* 8-formula-unit perovskite SrZrO3 cell containing 2 Bi in place of Sr and 1 vacant Sr site, Pm-symmetry configuration, lowest in energy of those found, stress σ = 0, pseudocubic directions with c ≥ b ≥ a: r²SCAN+rVV10 (remark: not checked against measurements; the cell is polar, so this may be a frozen ferroelectric's response; includes local shifts around the defects) ionic polarization from formal charges 10.0 μC/cm²
* perovskite BaZrO3 with 1 C for Zr in 8 formula units, stress-free, space group R3m, pseudocubic axes a ≤ b ≤ c: r²SCAN+rVV10 (remark: not checked against measurements; the cell is polar, so this may be a frozen ferroelectric's response; its symmetry isn't settled; includes local shifts around the defects) ionic polarization from formal charges 25.6 μC/cm²
* perovskite (CaTiO3)_8 containing 1 Ca-site Sr and 1 Ti-site Zr, single SQS, zero stress, space group P1, pseudocubic axes with a ≤ b ≤ c: r²SCAN+rVV10 (remark: not checked against measurements; the perovskite cell's tilts and polarity may come from its cation order; the cell is polar, so this may be a frozen ferroelectric's response; includes local shifts around the defects) ionic polarization from formal charges 8.0 μC/cm²
* rutile TiO2 with 1 S for O in 16 formula units, stress-free, space group Fmm2, the ideal rutile cell's axes a ≤ b: DFT-PBEsol (remark: not checked against measurements; the rutile cell can't hold a distortion that may lower it; the cell is polar, so this may be a frozen ferroelectric's response; undoped rutile TiO2 comes out much too soft; includes local shifts around the defects) ionic polarization from formal charges 4.8 μC/cm²
* 8-formula-unit perovskite CaTiO3 cell containing 2 Gd in place of Ca and 1 vacant Ca site, Pm-symmetry configuration, lowest in energy of those found, stress σ = 0, pseudocubic directions with c ≥ b ≥ a: DFT-PBEsol (remark: not checked against measurements; the perovskite cell's tilts and polarity may come from its cation order; the cell is polar, so this may be a frozen ferroelectric's response; includes local shifts around the defects) ionic polarization from formal charges 19.9 μC/cm²
* PbTiO3 crystallized in a perovskite lattice, (111) film at +2% biaxial strain, space group Cm, pseudocubic axes a ≤ b ≤ c: DFT-PBEsol (remark: not checked against measurements; the cell is polar, so this may be a frozen ferroelectric's response) ionic polarization from formal charges 53.6 μC/cm²
* anatase TiO2 co-doped with 1 Er on Ti and 1 F on O sites per 16 formula units, lowest-energy config. found, stress = 0, s.g. Pmm2, ideal-anatase axes a ≤ b: DFT (LDA) (remark: not checked against measurements; functionals disagree on whether it's polar; the cell is polar, so this may be a frozen ferroelectric's response; includes local shifts around the defects) ionic polarization from formal charges 1.9 μC/cm²
* TiO2 in the rutile structure with Ti partially replaced by Y and V (1 and 1, respectively, in 16 formula units), most stable configuration found, cell and ions fully relaxed, P1 symmetry, ideal rutile axes (a ≤ b): r²SCAN+rVV10 (remark: not checked against measurements; the rutile cell can't hold a distortion that may lower it; the cell is polar, so this may be a frozen ferroelectric's response; undoped rutile TiO2 comes out much too soft; includes local shifts around the defects) ionic polarization from formal charges 4.2 μC/cm²
* perovskite BaTiO3 with 1 W substituting for Ti and 1 Ba vacancy per 8 formula units, zero-stress geometry in R3m, lowest-energy atomic arrangement found, axes chosen so that apc ≤ bpc ≤ cpc: r²SCAN+rVV10 (remark: not checked against measurements; the cell is polar, so this may be a frozen ferroelectric's response; includes local shifts around the defects) ionic polarization from formal charges 20.4 μC/cm²
* a (110) superlattice of perovskite BaTiO3 and BaZrO3, 1 and 1 cation planes in turn, stress-free, space group P4mm, pseudocubic axes a ≤ b: DFT (LDA) (remark: not checked against measurements; the cell is polar, so this may be a frozen ferroelectric's response) ionic polarization from formal charges 16.6 μC/cm²
* V-doped anatase TiO2 (4 V on Ti sites and 1 Ti vacancy per 16 formula units), lowest-energy config. found, stress σ = 0, s.g. C2, ideal anatase axes a ≤ b: r²SCAN+rVV10 (remark: not checked against measurements; the cell is polar, so this may be a frozen ferroelectric's response; includes local shifts around the defects) ionic polarization from formal charges 8.8 μC/cm²
* anatase TiO2 with 1 Nd for Ti and 1 F for O in 16 formula units, lowest arrangement found, stress-free, space group P1, the ideal anatase cell's axes a ≤ b: DFT-PBEsol (remark: not checked against measurements; the cell is polar, so this may be a frozen ferroelectric's response; includes local shifts around the defects) ionic polarization from formal charges 2.8 μC/cm²